First-principles data

At the r2SCAN level, the (001) surface plane of orthorhombic V₂TiB₄ (Immm) shows a surface energy of 4.01 J/m2.
At the LDA level, the (114) surface plane of tetragonal GaPt₄Ni₃ (I4/mmm) shows a surface energy of 2.03 J/m2.
According to r2SCAN, the (23-1) surface of Mg8Hg3ZnSe12 (P1) has a surface energy of 0.43 J/m2.
According to r2SCAN, the (001) surface plane of orthorhombic Al₄FeLa (Pmma) has a surface energy of 1.07 J/m2.
According to r2SCAN, the (100) surface plane of monoclinic MgP₄ (P2₁/c) has a surface energy of 0.72 J/m2.
At the r2SCAN level, the (101) surface plane of orthorhombic Ta₃Sc₂Ge₄ (Pnma) shows a surface energy of 1.70 J/m2.
According to r2SCAN, the (111) surface plane of orthorhombic AlCu₄Sc (Cmmm) has a surface energy of 1.74 J/m2.
At the r2SCAN level, the (001) surface plane of orthorhombic GaCu₂Ca₂ (Immm) shows a surface energy of 0.75 J/m2.